Mg₄Rh₃ (I4̄3d), NM calculation; DFT (PBE); theoretical density: 5.75 g/cm3; cohesive energy: 3.54 eV/atom; N(EF): 0.52 per eV per atom
KPt₄Si₄ (I4/m); r2SCAN meta-GGA; heat of formation: -0.75 eV/atom
HfCo₂Be (Fm3̄m); r2SCAN meta-GGA; heat of formation: -0.19 eV/atom
Cs2CdIBr3 (I4mm); r2SCAN+rVV10; theoretical density: 4.45 g/cm3; decomposition energy (negative if stable): 6 meV atom⁻¹; cohesive energy: 2.84 eV/atom
Cu₃ScAl₄O₁₂ (Im3̄); r2SCAN meta-GGA; net magnetic moment μ: 0.00 Bohr magnetons per atom
GdWO₄Cl (C2/m); r2SCAN+rVV10; calculated smallest valence-to-conduction band separation at the same k-point: 3.95 eV
DyCo₂B₂ (I4/mmm); DFT (PBE); bulk modulus B0: 146 GPa
PbTcO₃ (Imma); DFT (PBEsol); heat of formation: -1.31 eV/atom
RbMoBr₆ (R3̄m); r2SCAN+rVV10; average volume per atom: 31.6 Å³ per atom
Sr₂CuZn₂As₃ (P6₃/mmc); HSE06 hybrid DFT; calculated smallest valence-to-conduction band separation at the same k-point: 0.62 eV; theoretical density: 5.45 g/cm3; decomposition energy (negative if stable): -2 meV atom⁻¹
U3O7 (Immm); r2SCAN meta-GGA (remark: the magnetic order is undecided); maximum atomic magnetic moment μ_max: 1.25 μB; magnetic polarization J: 0.40 T; absolute spin polarisation at the Fermi level: 100 %; min(E_non-FM) − EFM: 0.0 meV per magnetic atom
LaGaTeO6 (P312); HSE06 hybrid DFT; calculated smallest valence-to-conduction band separation at the same k-point: 5.42 eV; theoretical density: 5.99 g/cm3; decomposition energy (negative if stable): -42 meV atom⁻¹
TlCuTe₄ (P2₁2₁2₁); r2SCAN+rVV10; average volume per atom: 30.8 Å³ per atom
ScAu2Si2 (I4/mmm); r2SCAN meta-GGA; average volume per atom: 17.6 Å³ per atom
CsAgF₆ (R3̄m); r2SCAN meta-GGA; average volume per atom: 18.2 Å³ per atom
Ca₂HgTeO₆ (P2₁), NM calculation; r2SCAN meta-GGA; theoretical density: 6.41 g/cm3; cohesive energy: 4.38 eV/atom
CsTi₂F₉ (Imma); r2SCAN meta-GGA; average volume per atom: 17.4 Å³ per atom
SmPtSb (F4̄3m); DFT (PBE) (remark: 4f moments left out); net magnetic moment μ: 0.00 Bohr magnetons per atom
CoV₂O₆ (C2/m); r2SCAN+U; calculated smallest valence-to-conduction band separation at the same k-point: 2.38 eV
Lu(OH)Br₂ (P1̄); r2SCAN+D4; calculated difference between the minimum direct gap and the fundamental band gap of the freestanding monolayer: 0.07 eV; monolayer ionization potential: 7.38 eV; vacuum potential step across an isolated monolayer: 0.00 eV; calculated band gap increase from bulk to freestanding monolayer: 0.30 eV; isolated-layer net areal moment density m/A: 0 μB per nm²
Rh₂InAl (P4/mmm); r2SCAN meta-GGA; theoretical density: 9.72 g/cm3; decomposition energy (negative if stable): 25 meV atom⁻¹; cohesive energy: 5.03 eV/atom; N(EF): 0.30 per eV per atom
K₅Fe₂P₄ (C2); r2SCAN meta-GGA; maximum atomic magnetic moment μ_max: 2.59 μB; magnetic polarization J: 0.00 T; min(E_non-FM) − EFM: -235.3 meV per magnetic atom
Fe2AlO4 spinel (Fd-3m); r2SCAN+U; average volume per atom: 10.2 Å³ per atom
Sc₄I₃Cl₃ (Cm); HSE06 hybrid DFT; calculated band-gap energy: 0.87 eV
Eu₃Ge₅ (Cmcm); DFT (PBE); theoretical density: 7.31 g/cm3; decomposition energy (negative if stable): -38 meV atom⁻¹; cohesive energy: 3.70 eV/atom; N(EF): 0.65 per eV per atom
CuPt-ordered Ga2AsP (R3m); HSE06 hybrid DFT; calculated band-gap energy: 1.86 eV [experiment: GaP0.5As0.5 (alloy, F-43m): band gap 2.05 eV]
alpha-CsHF₂ (I4/mcm); r2SCAN meta-GGA; average volume per atom: 18.3 Å³ per atom
Hf₂NbV₆ (I4₁/amd), NM calculation; DFT (PBE); theoretical density: 8.75 g/cm3; cohesive energy: 5.78 eV/atom; N(EF): 2.21 per eV per atom
cubic BaSnO₃; r2SCAN meta-GGA; electronic part of the relative permittivity at the r²SCAN level: 4.24 [experiment: electronic permittivity 3.39 (single crystal, 298 K, melt-grown, ellipsometry)]
Cs3Ni2O5 (Cmmm); r2SCAN meta-GGA; theoretical density: 3.96 g/cm3; decomposition energy (negative if stable): 142 meV atom⁻¹; cohesive energy: 3.70 eV/atom; N(EF): 0.20 per eV per atom
MgV3O6 (P1); HSE06 hybrid DFT; Heyd–Scuseria–Ernzerhof (HSE06) energy gap Eg: 1.69 eV
Fe₂Se₅ (Cmm2); r2SCAN meta-GGA; average volume per atom: 28.1 Å³ per atom